First-principles data

crystal, case, method, remark, result
regular O atom near the interface of SiO2 on Si0.75Ge0.25(001) strained to Si, "0.5 Å into the amorphous SiO2 from interface 2, total charge +1, reaction: H in a bond of the channel → H on the interface's O", HISS, "one path at one site in one model; an end point may not be fully relaxed; more than one step, with one saddle converged; not checked against measurements", barrier height for the reverse reaction 1.33 eV
clean InP(110), "etch step *InCl + Cl2(g) → *InCl-Cl + Cl (on 1 P), where Cl is shared with In (Cl2 splitting its Cl-Cl bond; once the site has reacted with 1 Cl2), 1.47 nm^2 surface supercell", RPBE//r2SCAN+rVV10, not checked against measurements; a barrierless path may exist; a higher saddle may lie on the way; a lower path may exist; the saddle covers only a later part of the step; the saddle covers only part of the step, energy barrier for the back reaction 0.13 eV